Calculated properties

Calculations on a (100)-oriented surface of As1 Si1 Ta1 (space group P4/nmm, tetragonal) (3.5 Å thick film) with DFT (PBEsol) yield a DOS within ~0.2 eV of E_F of 0.524 states/eV per atom.
With DFT (PBE), we obtain for a slab cut parallel to the (100) plane of hafnium monosilicide (ca. 10 Å thick, outermost hafnium exchanged for zirconium) a DOS within ~0.2 eV of E_F of 0.561 states/eV per atom.
Calculations on the (110) surface of SrSnP (space group P4/nmm) (9.2 Å film) with DFT (r2SCAN) yield a DOS within ~0.2 eV of E_F of 0.220 states/eV per atom.
Calculations on NaTl-type LiZn (space group Fd-3m, cubic) with DFT (LDA) yield a DOS within ~0.2 eV of E_F of 0.308 states/eV per atom and an average band velocity magnitude at E_F of 10.03 10⁵ m/s.
Calculations on a (110) film of LiAg2Cd (about 9 Å thick, with Pb for the outermost Cd) with DFT (PBE) (remark: doubtful) yield a DOS within ~0.2 eV of E_F of 0.386 states/eV per atom.
Calculations on AuCu3-type LaTl3 with DFT (PBEsol) yield a DOS within ~0.2 eV of E_F of 0.488 states/eV per atom.
With DFT (PBE), we obtain for a (001)-oriented surface of palladium diantimonide (space group Pa-3, cubic) (12.9 Å thick film) a DOS within ~0.2 eV of E_F of 0.313 states/eV per atom.
Calculations on ditungsten boride (space group I4/mcm, tetragonal) with PW91 yield a DOS within ~0.2 eV of E_F of 0.574 states/eV per atom.
With DFT (r2SCAN), we obtain for a (001) film of Cu2Sb (about 12 Å thick, with Pb for the outermost Sb) a DOS within ~0.2 eV of E_F of 0.358 states/eV per atom.
Calculations on a (0001)-oriented surface of D019 WIr3 (8.8 Å thick film) with DFT (r2SCAN) yield a DOS within ~0.2 eV of E_F of 0.697 states/eV per atom.
Calculations on a (100)-oriented surface of Ge2 Hf3 (space group P4/mbm, tetragonal) (7.1 Å thick film) with DFT (LDA) yield a DOS within ~0.2 eV of E_F of 1.056 states/eV per atom.
With DFT (PBEsol), we obtain for a (001)-oriented surface of cobalt monoboride (space group Pnma, orthorhombic) (3.9 Å thick film) a DOS within ~0.2 eV of E_F of 1.187 states/eV per atom.
With DFT (PBEsol), we obtain for C1 N3 Zr4 (space group C2/m, monoclinic) a DOS within ~0.2 eV of E_F of 0.292 states/eV per atom.
With r2SCAN+rVV10, we obtain for a (111)-oriented surface of ruthenium (space group Fm-3m, cubic) (19.6 Å thick film) a DOS within ~0.2 eV of E_F of 1.159 states/eV per atom.
With DFT (PBE), we obtain for a (100)-oriented surface of Ni2 Si2 Y1 (space group I4/mmm, tetragonal) (7.9 Å thick film) a DOS within ~0.2 eV of E_F of 0.677 states/eV per atom.
With DFT (PBEsol), we obtain for a (111)-oriented surface of cubic YSn3 (13.4 Å thick film) (remark: doubtful) a DOS within ~0.2 eV of E_F of 0.579 states/eV per atom.
With DFT (PBEsol), we obtain for a (0001)-oriented surface of Cd3 Th1 (space group P6_3/mmc, hexagonal) (7.3 Å thick film) (remark: doubtful) a DOS within ~0.2 eV of E_F of 0.839 states/eV per atom.
With PW91, we obtain for ordered Hf0.25Ti0.75N (space group C2/m, monoclinic) a DOS within ~0.2 eV of E_F of 0.423 states/eV per atom.
Calculations on a sheet of HfVTe4 (space group P2/m) (2 layers) with PBE+D3(BJ) yield a DOS within ~0.2 eV of E_F of 0.495 states/eV per atom, a near-E_F spin polarization of 54.37 % and a largest local magnetic moment (spin contribution) of 1.456 Bohr magnetons.
With WC, we obtain for a (10-10)-oriented surface of palladium ditelluride (space group P-3m1, trigonal) (7.1 Å thick film) a DOS within ~0.2 eV of E_F of 0.267 states/eV per atom.
With DFT (PBEsol), we obtain for a (100)-oriented surface of Ge1 Pd1 Pt1 Si1 (space group Pmn2_1, orthorhombic) (5.4 Å thick film) a DOS within ~0.2 eV of E_F of 0.484 states/eV per atom.
Calculations on the (11-20) surface of CoPd (space group P-6m2) (7.9 Å film) with DFT (PBEsol) yield a DOS within ~0.2 eV of E_F of 1.232 states/eV per atom, a near-E_F spin polarization of -75.30 % and a largest local magnetic moment (spin contribution) of 2.014 Bohr magnetons.
Calculations on a slab cut parallel to the (10-10) plane of Al2 Ru1 (approx. thickness: 15 Å, orientation: {211} (parent cubic basis)) with DFT (PBEsol) (remark: doubtful) yield a DOS within ~0.2 eV of E_F of 0.585 states/eV per atom.
Calculations on the (110) surface of TiMoSi4 (space group F222) (8.0 Å film) with DFT (PBEsol) yield a DOS within ~0.2 eV of E_F of 0.494 states/eV per atom.